DFT results

* Pca2₁ Hf<sub>0.5</sub>Zr<sub>0.5</sub>O<sub>2</sub> with Sc on 12.5% and Ta on 12.5% of the cation sites, zero external stress, one Hf<sub>12</sub>Zr<sub>12</sub>Sc<sub>4</sub>Ta<sub>4</sub>O<sub>64</sub> SQS supercell, one domain, index 1 for the long axis and 3 for the polar axis, pointing along P relative to fluorite: HSE (remark: not checked against measurements) piezoelectric charge constant d33 -1.7 pm/V, piezoelectric charge constant d31 -6.3 pm/V, piezoelectric charge constant d32 -1.8 pm/V, piezoelectric charge constant d15 -5.4 pm/V, piezoelectric charge constant d24 5.9 pm/V, effective thin-film piezoelectric constant d33,f, clamped in plane, along c -3.65 pm/V
* gas-phase reaction Ti(OMe)3(OiPr) → TiH(OMe)3 + Me2CO: ωB97M-V//PBE0-D3(BJ) (remark: not checked against measurements; the saddle lies below the separated products) single-step barrier height in enthalpy at 298 K 179.9 kJ/mol, Gibbs activation energy of the one-step reaction at 298 K and 1 bar 187 kJ/mol, Gibbs activation energy of the one-step reaction at 500 K and 1 bar 187 kJ/mol, Gibbs activation energy of the one-step reaction at 700 K and 1 bar 187 kJ/mol
* Cl adatom on the Si-terminated CoSi<sub>2</sub>(111) surface, most favorable site, 2.0 Cl atoms nm⁻²: rev-vdW-DF2 maximum atomic displacement d<sub>max</sub> in the host 0.07 Å, host strain energy E<sub>strain</sub> 0.08 eV
* interstitial N<sub>2</sub> in an amorphous In–Ga–Zn oxide with atomic ratio In:Ga:Zn = 2:1:1, void-adjacent site where it sits as molecular N<sub>2</sub> in charge state 0, neither N bonded to a metal, E<sub>F</sub> at the CBM, relative to N<sub>2</sub> gas: HSE06 (relaxed in HSE06) (remark: a learned potential made the glass; not checked against measurements; without dispersion; one site in one model) E^f (q = 0) 1.48 eV